(100) ordered AlP0.5As0.5 surface (Pmn2_1), d_slab = 3.9 Å; PBEsol+D3(BJ) (remark: doubtful: it includes the strain energy of another functional's geometry); surface formation energy 1.0 J m-2
YScSe2 (R3m), (11-20) surface, 3.8 Å film; DFT-PBEsol; surface formation energy 0.9 J m-2
Hf2CrN3 (Immm), (010) surface, 8.9 Å film; DFT-r2SCAN; surface formation energy 1.3 J m-2
Cs2Pd3S4 (Fmmm), (110) surface, 5.4 Å film; DFT-PBEsol; surface formation energy 0.7 J m-2
Zr8Au intermetallic (I4/mmm), (101) facet, d_slab = 11.6 Å; rev-vdW-DF2 (remark: doubtful: it includes the strain energy of another functional's geometry); surface formation energy 1.8 J m-2
CoAgCu5 intermetallic (R3m), (11-20) facet, d_slab = 3.9 Å; DFT-PBEsol; surface formation energy 1.8 J m-2
(11-20) ReB2-type RuB2 surface, d_slab = 8.7 Å; DFT-r2SCAN; surface formation energy 2.7 J m-2
Zr2Ni3Sn2 intermetallic (R3m), (11-20) facet, d_slab = 6.5 Å; PET-OMat-S (machine-learned potential); surface formation energy 1.5 J m-2
RhGa3 (P42/mnm), (100) surface, 12.9 Å film; DFT-PBEsol; surface formation energy 1.5 J m-2
Co3Ag2Al intermetallic (C2/m), (100) facet, d_slab = 4.1 Å; DFT-PBEsol; surface formation energy 1.9 J m-2
Mg2Zn3Al2 intermetallic (C2/m), (100) facet, d_slab = 9.1 Å; optB88-vdW (remark: doubtful: it includes the strain energy of another functional's geometry); surface formation energy 0.7 J m-2
Ba2ZnSn (Fm-3m), (110) surface, 11.6 Å film; DFT-HSE06 (remark: doubtful: it includes the strain energy of another functional's geometry); surface formation energy 0.5 J m-2
VCo3 intermetallic (R-3m), (0001) facet, d_slab = 13.9 Å; DFT-r2SCAN (remark: doubtful); surface formation energy 1.8 J m-2
Zr2S (P-3m1), (11-20) surface, 7.0 Å film; DFT-r2SCAN; surface formation energy 1.7 J m-2
titanium molybdenum carbide (Ti2MoC3) (Pnma), (001) facet, d_slab = 9.1 Å; DFT-PBEsol; surface formation energy 3.5 J m-2
hafnium zirconium niobium nitride (Hf2ZrNbN4) (I-4m2), (100) facet, d_slab = 9.0 Å; DFT-HSE06 (remark: doubtful: it includes the strain energy of another functional's geometry); surface formation energy 1.5 J m-2